Calculated properties

r²SCAN gives BAs–35% BP solid solution with 10^20.4 cm⁻³ Be doping, grown at 725 °C (anion share 0.6) an acceptor level of 0.0556 eV.